Cu2MgSiSeSTe2 [Cm, monoclinic] | HSE12+SOC | theoretical band gap: 1.81 eV
Pb4CdS5 [R-3m] | HSE06 hybrid DFT | theoretical band gap: 1.04 eV